First-principles data

- hexagonal Rh6SrSb3As in P-6m2: DFT-r2SCAN shear modulus 63.3 GPa, Young's modulus 168 GPa, Poisson ratio 0.33, density 9.75 g/cm³, hydrostatic bulk modulus 160 GPa, universal anisotropy index 0.05
- monoclinic Hg3Ni2La4 in P2/m: DFT-r2SCAN mean Bader basin volume (La) 23.7 Å³, mean Bader basin volume (Ni) 19.0 Å³, mean Bader basin volume (Hg) 32.0 Å³
- monoclinic C13H13NOS in P21: r2SCAN+SOC valence spin splitting 0.00 meV, conduction spin splitting 0.00 meV
- orthorhombic Ag2Y2La in Cmcm: DFT-r2SCAN electrons per atom (filled shells, La 5d) 2.4, band centre from the Fermi level (filled shells, La 5d) -1.48 eV, electrons per atom (filled shells, La 4f) 0.1, band centre from the Fermi level (filled shells, La 4f) -1.25 eV, electrons per atom (filled shells, Y 4d) 2.1, band centre from the Fermi level (filled shells, Y 4d) -1.28 eV
- V2O5 in C2/m: r2SCAN+rVV10 bulk over shear modulus 1.97, longitudinal sound speed 6.13 km/s, transverse sound speed 3.37 km/s, mean sound speed 3.76 km/s, Debye temperature 485 K, minimum lattice thermal conductivity 1.3 W/(m K)
- Y6Cu2Zn in Immm: DFT-r2SCAN plasma frequency 1.76 eV, rms Fermi velocity 1.94 ×10⁵ m/s, resistivity times mean free path 33.1 ×10⁻¹⁶ Ω m², lowest plasma frequency 1.56 eV, highest plasma frequency 2.04 eV, resistivity times mean free path along best axis 24.8 ×10⁻¹⁶ Ω m²
- monoclinic GaH2P3O10 in P21/c: DFT-r2SCAN electron density of states mass 0.54 m_e, effective density of conduction states at 300 K 1e+19 per cm³, distance to the next conduction band 0.87 eV, hole mass 35 m_e, hole density of states mass 20 m_e, effective density of valence states at 300 K 2.3e+21 per cm³
- triclinic C14H8Cd3N10S6 in P-1: DFT-HSE06 calculated band gap 3.68 eV
- orthorhombic GaLa2 in Pnma: DFT-r2SCAN states at the Fermi level per eV per atom of its element (La 5d) 0.65, states at the Fermi level per eV per atom of its element (La 4f) 0.087, states at the Fermi level per eV per atom of its element (Ga 4s) 0.027, states at the Fermi level per eV per atom of its element (Ga 4p) 0.25
- monoclinic Pd8Te2Se in C2/m: DFT-HSE06 calculated band gap with spin-orbit coupling 0.00 eV
- Rb2AgCuCl6 in I4/mmm: r2SCAN+U+rVV10 states at the Fermi level 0.17 per eV per atom
- TiCu6Zn in C2/m: DFT-r2SCAN elastic constant (C11) 239 GPa, elastic constant (C12) 134 GPa, elastic constant (C13) 87.1 GPa, elastic constant (C22) 188 GPa, elastic constant (C23) 138 GPa, elastic constant (C33) 231 GPa